DFT results

Sn2GeZnO4 [Pm], sheet, 1 layer; rVV10 (remark: doubtful); EA: 2.6 eV
RbKCl2 [P4/mmm], (110) surface, 12.5 Å film; DFT-LDA; EA: 1.4 eV